Q: What does transition-state theory on HSE06//r2SCAN+rVV10 with r2SCAN+rVV10's prefactor give for a lone H adatom on bare anatase TiO2(101) (remark: the same calculation in r2SCAN+rVV10 missed its lab check on barriers; the program warned about an electronic state)?
A: The single-path hopping rate in the second most favourable direction at 25 °C is 4.4e-10 s⁻¹, the single-path hopping rate in the second most favourable direction at 100 °C is 1.4e-05 s⁻¹, the single-path hopping rate in the second most favourable direction at 250 °C is 1.9 s⁻¹ and the single-path hopping rate in the second most favourable direction at 400 °C is 1300 s⁻¹.

Q: What does transition-state theory on RPBE with r2SCAN+rVV10's prefactor give for an isolated Rh adatom on Mo(211) (remark: the same calculation in r2SCAN+rVV10 missed its lab check on barriers)?
A: The single-path hopping rate in the second most favourable direction at 25 °C is 1.9e-11 s⁻¹, the single-path hopping rate in the second most favourable direction at 100 °C is 7.4e-07 s⁻¹, the single-path hopping rate in the second most favourable direction at 250 °C is 0.13 s⁻¹ and the single-path hopping rate in the second most favourable direction at 400 °C is 100 s⁻¹.

Task: estimate the transition-state theory on PBEsol result for a single Ge adatom on Ru(10-10) (remark: the same calculation in r2SCAN+rVV10 missed its lab check on barriers).
Answer: single-path hopping rate in the second most favourable direction at 25 °C 5.3e-08 s⁻¹, single-path hopping rate in the second most favourable direction at 100 °C 0.00048 s⁻¹, single-path hopping rate in the second most favourable direction at 250 °C 16 s⁻¹ and single-path hopping rate in the second most favourable direction at 400 °C 5000 s⁻¹

Q: What does transition-state theory on PBEsol with r2SCAN+rVV10's prefactor give for a single Au adatom on Cu(110) under 3% of biaxial compression (remark: not checked against measurements)?
A: The single-path hopping rate in the second most favourable direction at 25 °C is 1.5e-05 s⁻¹, the single-path hopping rate in the second most favourable direction at 100 °C is 0.044 s⁻¹, the single-path hopping rate in the second most favourable direction at 250 °C is 370 s⁻¹ and the single-path hopping rate in the second most favourable direction at 400 °C is 57000 s⁻¹.

Q: What does transition-state theory on HSE06//r2SCAN+rVV10 with r2SCAN+rVV10's prefactor give for a single Ge adatom on the bare wurtzite ZnO(10-10) surface (remark: the same calculation in r2SCAN+rVV10 missed its lab check on barriers; the adatom is metastable, as it's lower once it enters or rearranges the surface)?
A: The single-path hopping rate in the second most favourable direction at 25 °C is 1.8e-13 s⁻¹, the single-path hopping rate in the second most favourable direction at 100 °C is 2e-08 s⁻¹, the single-path hopping rate in the second most favourable direction at 250 °C is 0.011 s⁻¹ and the single-path hopping rate in the second most favourable direction at 400 °C is 16 s⁻¹.

Task: estimate the transition-state theory on r2SCAN+rVV10 result for a single Hf adatom on W(100) (remark: this method missed its lab check on barriers; the slab's magnetism may be an artefact).
Answer: single-path hopping rate in the second most favourable direction at 25 °C 4.4e-19 s⁻¹, single-path hopping rate in the second most favourable direction at 100 °C 7e-13 s⁻¹, single-path hopping rate in the second most favourable direction at 250 °C 8.3e-06 s⁻¹ and single-path hopping rate in the second most favourable direction at 400 °C 0.069 s⁻¹

Task: estimate the transition-state theory on rev-vdW-DF2 with r2SCAN+rVV10's prefactor result for a single Na_ad on bare, dimerized Si(100) (buckled, p(2×2)) (remark: the same calculation in r2SCAN+rVV10 missed its lab check on barriers; the search for paths was incomplete; probably depends on the cell's size; only a scale, as the barrier is under 3 kT).
Answer: single-path hopping rate in the second most favourable direction at 400 °C 6.2e+10 s⁻¹

Q: What does transition-state theory on PBEsol with r2SCAN+rVV10's prefactor give for an isolated Al adatom on Ag(110) (remark: the same calculation in r2SCAN+rVV10 missed its lab check on barriers)?
A: The single-path hopping rate in the second most favourable direction at 25 °C is 2.7e-05 s⁻¹, the single-path hopping rate in the second most favourable direction at 100 °C is 0.077 s⁻¹, the single-path hopping rate in the second most favourable direction at 250 °C is 670 s⁻¹ and the single-path hopping rate in the second most favourable direction at 400 °C is 100000 s⁻¹.

Task: estimate the transition-state theory on r2SCAN+rVV10 with PBEsol's prefactor result for an isolated Os adatom on Rh(110) (remark: this method missed its lab check on barriers; functionals disagree on its spin; the slab's magnetism may be an artefact).
Answer: single-path hopping rate in the second most favourable direction at 25 °C 1.7e-21 s⁻¹, single-path hopping rate in the second most favourable direction at 100 °C 7e-15 s⁻¹, single-path hopping rate in the second most favourable direction at 250 °C 2.5e-07 s⁻¹ and single-path hopping rate in the second most favourable direction at 400 °C 0.0038 s⁻¹

Task: estimate the transition-state theory on HSE06//r2SCAN+rVV10 with r2SCAN+rVV10's prefactor result for an In adatom on bare AlN(10-10) (remark: the same calculation in r2SCAN+rVV10 missed its lab check on barriers).
Answer: single-path hopping rate in the second most favourable direction at 25 °C 0.0013 s⁻¹, single-path hopping rate in the second most favourable direction at 100 °C 1.4 s⁻¹, single-path hopping rate in the second most favourable direction at 250 °C 4300 s⁻¹ and single-path hopping rate in the second most favourable direction at 400 °C 360000 s⁻¹